Calculated properties

We ran r2SCAN on Sr2ScCrAsO3 (P4/nmm) and found that its total magnetic moment per atom is 0.00 μB per atom. We ran r2SCAN+U on SrMn2F6 (P-31m) and found that its rms thermal displacement of Sr atoms parallel to c at 298 K is 0.090 Å, its 298 K rms displacement ⟨u_⊥c²⟩^(1/2) of strontium atoms is 0.110 Å, its rms thermal displacement of Mn atoms parallel to c at 298 K is 0.124 Å, its 298 K rms displacement ⟨u_⊥c²⟩^(1/2) of manganese atoms is 0.096 Å, its rms thermal displacement of F atoms parallel to c at 298 K is 0.148 Å and its 298 K rms displacement ⟨u_⊥c²⟩^(1/2) of fluorine atoms is 0.133 Å. We ran r2SCAN on Y3SiTe2 (Immm) and found that its unscreened plasma frequency is 3.6 eV, its root-mean-square Fermi velocity is 0.64 ×10⁶ m/s, its Fermi-level density of states g(EF) summed over spin is 0.34 per eV per atom, its total e–ph coupling constant is 0.24, its transport electron-phonon coupling constant is 0.29 and its phonon energy at which the cumulative transport electron-phonon coupling reaches half its total is 14 meV. We ran r2SCAN+rVV10 and r2SCAN on C11H10Cl2N4OZn (Fdd2) and found that its longitudinal piezoelectric e constant maximised over direction is 0.12 C m⁻², its abs(dh) is 3.8 pC/N, its max. coupling kt² is 1.5 %, its maximum thickness-shear electromechanical coupling coefficient k² is 5.8 %, its largest thin-film piezoelectric coefficient e31,f is 0.13 C m⁻² and its energy-harvesting figure of merit FOM_max is 0.43 GPa. We ran r2SCAN on LiB (P63/mmc) and found that its percentage lattice strain Δa/a at 1% volume dilatation is 0.43 and its percent change in lattice parameter c per 1% change in volume is 0.14. When Hf4CN3 (R-3m) is calculated with r2SCAN, the Hf RMS displacement per axis at 0 K is 0.027 Å, the C RMS displacement per axis at 0 K is 0.049 Å and the N RMS displacement per axis at 0 K is 0.051 Å. When hcp Ru is calculated with r2SCAN, the Ru RMS displacement per axis at 298 K is 0.049 Å. When BaGd2Sc2O7 (P42/mnm) (calculated at 600 K) is calculated with r2SCAN, the single-grain lattice thermal conductivity κl (a axis, 100 nm grain) is 1.9 W m-1 K-1, the lattice thermal conductivity along the b axis within a single 100 nm grain is 1.9 W m-1 K-1 and the lattice thermal conductivity along the c axis within a single 100 nm grain is 1.7 W m-1 K-1. When Ca3N2 (R-3c) is calculated with r2SCAN, the mean onsite force constant of the calcium atoms is 122 N/m and the mean onsite force constant of the nitrogen atoms is 112 N/m. We ran r2SCAN+SOC on hole transport in HP2-SiS2 and found that its 300 K Seebeck coefficient when doped to 1e+18 carriers per cubic centimeter is 690 μV K⁻¹, its 300 K Seebeck coefficient when doped to 1e+19 carriers per cubic centimeter is 492 μV K⁻¹, its 300 K Seebeck coefficient when doped to 1e+20 carriers per cubic centimeter is 295 μV K⁻¹ and its 300 K Seebeck coefficient when doped to 1e+21 carriers per cubic centimeter is 106 μV K⁻¹. When ordered Mg0.125Zn0.875O (Cm) (calculated at 300 K) is calculated with r2SCAN, the upper cut-off frequency enclosing 50% of the integrated spectral thermal conductivity κ(ω) is 64 1/cm and the upper cut-off frequency enclosing 90% of the integrated spectral thermal conductivity κ(ω) is 127 1/cm. We ran r2SCAN+SOC on K2NaInP2 (Ibam) and found that its Sa (undoped, 900 K) is -629 μV K⁻¹, its thermoelectric power of the undoped crystal parallel to the b axis at 900 K is -958 μV K⁻¹ and its Seebeck tensor component Scc at 900 K without doping is -793 μV K⁻¹.